Calculated properties

formula, space group, case, experimental value, functional, depth of the conduction band minimum below the vacuum level in semilocal DFT [eV], ionization potential (semilocal DFT) [eV]
InGa3(BO3)4 (1 1 -1), C2/c, -, -, r2SCAN+rVV10, 4.42, 8.16
rock-salt BaTe, Fm-3m, (100) surface, "BaTe (cubic, Fm-3m): electron affinity = 1.43 eV (298 K), ionisation energy = 4.8 eV (298 K, photoelectric threshold)", r2SCAN+rVV10, 2.67, 4.58
Ge2SiO6 (0 1 1), Ibam, -, -, r2SCAN+rVV10, 3.60, 8.23
Ca2Y2HfSi3O13 (0 1 0), P-1, -, -, r2SCAN+rVV10, 0.46, 5.97